At the HSE06 with spin–orbit coupling level, electrons as charge carriers in geversite (platinum diantimonide) shows a Seebeck coefficient S at T = 900 K and doping concentration 1e+18 cm⁻³ of 79 uV/K, a Seebeck coefficient S at T = 900 K and doping concentration 1e+19 cm⁻³ of 62 uV/K, a Seebeck coefficient S at T = 900 K and doping concentration 1e+20 cm⁻³ of -89 uV/K and a Seebeck coefficient S at T = 900 K and doping concentration 1e+21 cm⁻³ of -106 uV/K. According to r²SCAN with spin–orbit coupling, hole transport in tetrasodium orthosilicate in #2 (remark: The holes are so heavy that they may hop rather than move in bands, which the calculation assumes) has a Seebeck coefficient S at T = 900 K and doping concentration 1e+18 cm⁻³ of 925 uV/K, a Seebeck coefficient S at T = 900 K and doping concentration 1e+19 cm⁻³ of 727 uV/K, a Seebeck coefficient S at T = 900 K and doping concentration 1e+20 cm⁻³ of 528 uV/K and a Seebeck coefficient S at T = 900 K and doping concentration 1e+21 cm⁻³ of 331 uV/K. According to HSE06 with spin–orbit coupling, holes in Mg2CdSe3 in Cc has a Seebeck coefficient S at T = 900 K and doping concentration 1e+18 cm⁻³ of 724 uV/K, a Seebeck coefficient S at T = 900 K and doping concentration 1e+19 cm⁻³ of 525 uV/K, a Seebeck coefficient S at T = 900 K and doping concentration 1e+20 cm⁻³ of 329 uV/K and a Seebeck coefficient S at T = 900 K and doping concentration 1e+21 cm⁻³ of 148 uV/K. At the HSE06 with spin–orbit coupling level, holes in NaSn2(PO4)3 in R-3 (remark: The holes are so heavy that they may hop rather than move in bands, which the calculation assumes) shows a Seebeck coefficient S at T = 900 K and doping concentration 1e+18 cm⁻³ of 852 uV/K, a Seebeck coefficient S at T = 900 K and doping concentration 1e+19 cm⁻³ of 654 uV/K, a Seebeck coefficient S at T = 900 K and doping concentration 1e+20 cm⁻³ of 456 uV/K and a Seebeck coefficient S at T = 900 K and doping concentration 1e+21 cm⁻³ of 260 uV/K. At the r²SCAN with spin–orbit coupling level, electrons as charge carriers in Ba2(C3O3N3)(OCN) in #2 shows a Seebeck coefficient S at T = 900 K and doping concentration 1e+18 cm⁻³ of -717 uV/K, a Seebeck coefficient S at T = 900 K and doping concentration 1e+19 cm⁻³ of -518 uV/K, a Seebeck coefficient S at T = 900 K and doping concentration 1e+20 cm⁻³ of -320 uV/K and a Seebeck coefficient S at T = 900 K and doping concentration 1e+21 cm⁻³ of -122 uV/K. According to r²SCAN with spin–orbit coupling, hole transport in Zn2AlO2N in #36 has a Seebeck coefficient S at T = 900 K and doping concentration 1e+18 cm⁻³ of 837 uV/K, a Seebeck coefficient S at T = 900 K and doping concentration 1e+19 cm⁻³ of 639 uV/K, a Seebeck coefficient S at T = 900 K and doping concentration 1e+20 cm⁻³ of 442 uV/K and a Seebeck coefficient S at T = 900 K and doping concentration 1e+21 cm⁻³ of 257 uV/K. According to r²SCAN with spin–orbit coupling, electrons in Sc4GeTe4 in C2/m (remark: The undoped crystal's own electrons and holes change the coefficient by 10 μV/K or more up to 10²¹ per cm³ at 300 K, up to 10²¹ at 600 K and up to 10²¹ at 900 K, and the second set's often at heavier doping and lower temperature too. Those values hang on the overlap, and on giving electrons and holes the same relaxation time. r2SCAN can close a real gap. HSE06 gives these bands no gap) has a Seebeck coefficient S at T = 900 K and doping concentration 1e+18 cm⁻³ of -34 uV/K, a Seebeck coefficient S at T = 900 K and doping concentration 1e+19 cm⁻³ of -35 uV/K, a Seebeck coefficient S at T = 900 K and doping concentration 1e+20 cm⁻³ of -40 uV/K and a Seebeck coefficient S at T = 900 K and doping concentration 1e+21 cm⁻³ of -49 uV/K. At the r²SCAN with spin–orbit coupling level, hole transport in cubic lutetium(III) oxide shows a Seebeck coefficient S at T = 900 K and doping concentration 1e+18 cm⁻³ of 796 uV/K, a Seebeck coefficient S at T = 900 K and doping concentration 1e+19 cm⁻³ of 598 uV/K, a Seebeck coefficient S at T = 900 K and doping concentration 1e+20 cm⁻³ of 400 uV/K and a Seebeck coefficient S at T = 900 K and doping concentration 1e+21 cm⁻³ of 208 uV/K.